Simulation summary

Task: estimate the r²SCAN+rVV10 result for a surface O atom (bonded to H and 2 Al, and to Al of the adsorbate; donating 2 H bonds to O; 0.1 Å above the adsorbate-free surface's top heavy atom) beside intact adsorbed Al(OiPr)3 on hydroxylated α-Al2O3(0001) termination with 15.3 μ-OH/nm² (adsorbed at an areal density of 0.73/nm²).
Answer: length of the O–H bond 0.99 Å, shortest O–Al bond 1.92 Å, distance from O to its farthest bonded Al neighbor 2.17 Å, interatomic distance of the O-Al bond (substrate to adsorbate) 1.83 Å and minimum hydrogen–acceptor distance in hydrogen bonds donated to oxygen 1.98 Å

Q: What does HSE give for interstitial oxygen near the interface between SiO2 and Si(001) (2.8 Å into the Si from interface 1, bonded to 2 Si at charge 0, Fermi level at the VBM of Si, against O2 molecules) (remark: one site in one model; not checked against measurements)?
A: The formation energy for a defect charge of 0 is -2.96 eV.

Q: What does DD-r²SCAN give for the Nb_{Sn}–V_{Sn} complex in rutile SnO2 [P4_2/mnm, No. 136] (charge-state-specific ground-state geometry) (remark: not checked against measurements)?
A: The lowest principal value of the force dipole tensor at defect charge q = -3, Fermi level at the top of the valence band (positive when it dilates the crystal) is 5.2 eV, the median eigenvalue of P_ij for q = -3 and E_F = E_v (positive = lattice expansion) is 11.0 eV and the largest eigenvalue of the defect force-dipole tensor at charge -3, with the Fermi level at the valence band edge (positive when the defect expands the lattice) is 13.2 eV.

Task: estimate the r²SCAN result for AlAs (space group F-43m) doped with S to 1.4×10²¹ cm⁻³ (6.25% substitution of As) (periodically doped with neutral impurities, r2SCAN cell parameters from before doping, excluding SOC) (remark: not checked against measurements).
Answer: E_F relative to the CB edge 0.483 eV

Task: estimate the PBEsol on HSE06 geometries result for the As_{Si}–S_{Si} complex in diamond cubic Si (charge 0, spin 1/2, about Cs symmetry, nucleus: As with 3 Si at 2.37 Å, part of the defect, 4.01 Å from the atom with the most spin) (remark: the cell is far too small for this state; rough, as it's sensitive to the k-mesh; the isotropic part lacks core polarization; in a test radical the isotropic part was over 25% off the all-electron value).
Answer: Fermi contact hyperfine constant of ⁷⁵As 119 MHz and ⁷⁵As anisotropic HFCC (A∥ − A_iso)/2 0.36 MHz

Task: estimate the GGA-PBEsol result for the band of the Mo-F stretch of F bonded to Mo and W (one mode per cell) at the reacting site before the step WF4* → WF3* + F* (earlier: WF6 dissociates at its bond to F, then the fragment gives F to the face) on bare Mo(110) (1.1 nm² cell).
Answer: average length of the stretching bonds 2.144 Å

Task: estimate the r²SCAN result for a Zn atom (bonded to 4 O; 3.76 Å from the defect) at interstitial H (charge +1; as a hydroxyl; nearest metals Zn at 2.2 Å, Zn at 2.3 Å, Zn at 2.5 Å, Zn at 2.7 Å and Zn at 2.7 Å) in In-Zn-O in the amorphous phase (In:Zn at. ratio 1:3) (remark: not checked against measurements; a learned potential made the glass; without the cell's charged background, about 0.2 eV higher per unit of positive charge; with the core hole its sign may differ).
Answer: initial-state Zn 1s core-level binding energy shift relative to the Zn average in the defect-free film 0.11 eV and initial-state Zn 1s core-level binding energy shift relative to the same atom in the defect-free structure -0.10 eV

Task: estimate the PBEsol on HSE06 geometries result for the point defect Cd_{Ge} in diamond-cubic Ge (experimental lattice parameters, q = -1, S = 1/2, approximately Cs symmetry) (remark: probably depends on the cell's size; sensitive to the k-mesh).
Answer: net spin magnetization summed over all Cd sites 0.06 electrons and net spin magnetization summed over all Ge sites 0.94 electrons